Computed values

derived from G0W0 from r2SCAN gives trigonal Ba$_3$ONBr (P3m1) (start: r²SCAN) a calculated absolute deviation of the G₀W₀ quasiparticle gap from 2.3 eV of 0.07 eV.

derived from G0W0 from r2SCAN gives orthorhombic LuBaAgSe$_3$ (Cmcm) a calculated absolute deviation of the G₀W₀ quasiparticle gap from 2.3 eV of 0.17 eV.

derived from G0W0 from r2SCAN gives tetragonal MgKAs (P4/nmm) (start: r²SCAN) a calculated absolute deviation of the G₀W₀ quasiparticle gap from 2.3 eV of 0.21 eV.